Formula & Symmetry & System & Method & Energy relative to the unstrained cell [meV/atom] & Mean in-plane stress, positive in tension [GPa] \\
\hline
tantalum molybdenum vanadium carbide (Ta$_2$MoVC$_4$) & R$\bar{3}$m & under biaxial strain of +1% in the (0001) plane & PET-OMAD-S (machine-learned potential) & 3.074 & 4.810 \\